Computed values

## Mo(110) under 1.5% of biaxial tension
r2SCAN+rVV10 results
d-band center εd (top-layer Mo, vs. EF): -0.20 eV